Simulation summary

Calculations on the reaction Ru(MeCp)2* + H* → Ru(MeCp)* + MeCpH* on Ru(0001) (MeCpH: 1-methylcyclopentadiene) with harmonic transition-state theory on optB88-vdW//rev-vdW-DF2 (remark: the same calculation in rev-vdW-DF2 missed its lab check on barriers; the path may rise further; only an estimate, as no saddle converged) yield a log10 of the forward rate constant in s⁻¹ (200 °C, per site at unit coverages) of -1.2, a log10 of the forward rate constant in s⁻¹ (300 °C, per site at unit coverages) of 1.3, a log10 of the forward rate constant in s⁻¹ (400 °C, per site at unit coverages) of 3.1 and a log10 of the backward rate constant in s⁻¹ (300 °C, per site at unit coverages) of -12.3.

With harmonic transition-state theory on RPBE//rev-vdW-DF2, we obtain for decomposition of adsorbed CNH to adsorbed NH and adsorbed atomic carbon on the Mo(111) surface a log10 of the forward rate constant in s⁻¹ (200 °C) of 7.2, a log10 of the forward rate constant in s⁻¹ (300 °C) of 8.2, a log10 of the forward rate constant in s⁻¹ (400 °C) of 8.9 and a log10 of the backward rate constant in s⁻¹ (300 °C, per site at unit coverages) of 5.0.

Calculations on the reaction CCHCHCCHCHC* + O* → CCHCHCCHCC* + OH* on Rh(211) with harmonic transition-state theory on RPBE//rev-vdW-DF2 yield a log10 of the forward rate constant in s⁻¹ (200 °C, per site at unit coverages) of -1.7, a log10 of the forward rate constant in s⁻¹ (300 °C, per site at unit coverages) of 0.9, a log10 of the forward rate constant in s⁻¹ (400 °C, per site at unit coverages) of 2.7 and a log10 of the backward rate constant in s⁻¹ (300 °C, per site at unit coverages) of 5.6.